Computed values

At the r2SCAN+rVV10 level, phenol adsorbed on clean (110) facet of W (1.13 nm² cell) shows a shortest distance from the molecule's C to the surface's W of 2.18 Å, a shortest distance from the molecule's O to the surface's W of 2.35 Å, an elongation of the molecule's most stretched C-C bond on adsorption of 6 % and a net Bader charge of the adsorbed molecule of -1.19 e.